Crystal	Case	Theory	d_min(W–B), q = +2 [Å]	d_min(W–B), q = +1 [Å]	d_min(W–B), q = 0 [Å]
zinc-blende boron phosphide	tungsten interstitial	HSE06	2.07	2.05	2.07